Simulation summary

According to r²SCAN, Sc4PtIn3 in P4/mmm has a ρλ figure of merit along the worst transport axis of 30.5 ×10⁻¹⁶ Ω m².